{"formula": "wurtzite AlN", "sg": "P63mc", "case": "Fe on Al's site, charge 0, spin 5/2, about C3v symmetry, nucleus: N with 3 Al at 1.88 Å and 1 Fe at 1.97 Å, 1.97 Å from the atom with the most spin", "xc": "r2SCAN on HSE06 geometries", "e²Qq/h (¹⁴N) [MHz]": 0.34, "local spin population from Voronoi analysis [electrons]": 0.193}
{"formula": "h-BN", "sg": "P63/mmc, no. 194", "case": "N–vacancy complex (N_B–V_B), at the measured lattice, charge -2, spin 1/2, about C1 symmetry, nucleus: N with 1 N at 1.29 Å and 1 B at 1.43 Å, 1.29 Å from the atom with the most spin", "xc": "r2SCAN on HSE06 geometries", "e²Qq/h (¹⁴N) [MHz]": -5.38, "local spin population from Voronoi analysis [electrons]": 0.260}
{"formula": "β-Si3N4", "case": "Pb at the Si position, charge -1, spin 1/2, about Cs symmetry, nucleus: N with 2 Si at 1.66 Å and 1 Pb at 2.12 Å, 2.12 Å from the atom with the most spin", "xc": "r2SCAN on HSE06 geometries", "remark": "this charge is never the stable one", "e²Qq/h (¹⁴N) [MHz]": -2.04, "local spin population from Voronoi analysis [electrons]": 0.115}